Calculated properties

When missing O atom with H added, near the boundary of amorphous La2O3 on amorphous SiO2 (a-SiO2 side of interface 1, d = 1.6 Å) is calculated with HISS (remark: one site in one model; a metastable level in HSE06; the same calculation in HSE06 missed its lab check), the E_t − E_v (0/-1), a-La2O3 is 3.35 eV.